| Crystal | Symmetry | Case | Functional | Remark | Result |
|---|---|---|---|---|---|
| CsCl-type CaTl | Pm-3m | crystal structure from r2SCAN | HSE06 + Boltzmann transport with a constant mean free path | the same calculation in r2SCAN missed its lab check | ordinary Hall coefficient for ωcτ ≪ 1 at 295 K (RH < 0 for electrons) 0.070 ×10⁻¹⁰ m³/C |
| Y3Os8B6 | Fmmm | r2SCAN-optimized geometry with lattice parameters a < b < c | r²SCAN + Boltzmann transport with a constant mean free path | this method missed its lab check | ordinary RH (B ∥ a, B → 0, 295 K) 3.68 ×10⁻¹⁰ m³/C; ordinary Hall effect (OHE) coefficient in a weak b-axis magnetic field at 295 K (negative for electrons) 5.92 ×10⁻¹⁰ m³/C; RH (ordinary, B → 0, B ∥ c, T = 295 K, negative if electron-like) -2.42 ×10⁻¹⁰ m³/C; ordinary Hall coefficient R0 in the weak-field limit at 295 K, averaged over directions (negative for electron-like carriers) 2.39 ×10⁻¹⁰ m³/C |